{"compound": "Al2SeS", "space_group": "R3m", "system": "sheet, 4 layers", "method": "LDA", "remark": "doubtful", "ionization potential (IP) [eV]": 5.70}